Computed values

Q: What does r2SCAN give for monoclinic Ti3Pt2Ga2 in C2/m, #12?
A: The DOS(E_F) (with SOC) is 0.41 per eV per atom.

Q: What does r2SCAN give for cubic Ba2PdZrO6 in Fm-3m, #225?
A: The electron band mass is 0.41 m₀.

Task: estimate the r2SCAN result for monoclinic V2Pd5Pt4 in P2/m, #10.
Answer: V 3d PDOS per atom integrated over occupied states 3.8, centroid of the occupied V 3d PDOS (E_F = 0) -2.47 eV, Pd 4d PDOS per atom integrated over occupied states 9.3, centroid of the occupied Pd 4d PDOS (E_F = 0) -2.67 eV, Pt 5d PDOS per atom integrated over occupied states 8.9 and centroid of the occupied Pt 5d PDOS (E_F = 0) -3.69 eV

Task: estimate the r2SCAN result for orthorhombic CoGaGe2 in Cmcm, #63.
Answer: real permittivity ε′ at 633 nm 12 and Im(ε) at 633 nm 29